DFT results

At the HSEsol level, Ti2Mn2Co2SnGe (space group P-4m2) (remark: doubtful: it includes the strain energy of another functional's geometry) shows a mixing enthalpy with respect to F-43m TiMnCoGe and F-43m TiMnCoSn of 21.45 meV atom⁻¹. At the BLYP level, SnCo4Mn4Ti4Ge3 (space group P-43m, no. 215) (remark: doubtful: it includes the strain energy of another functional's geometry) shows a mixing enthalpy with respect to F-43m TiMnCoGe and F-43m TiMnCoSn of 13.28 meV atom⁻¹. According to BLYP, Sn3Co4Mn4Ti4Ge (space group P-43m, no. 215) (remark: doubtful: it includes the strain energy of another functional's geometry) has a mixing enthalpy with respect to F-43m TiMnCoGe and F-43m TiMnCoSn of 10.74 meV atom⁻¹.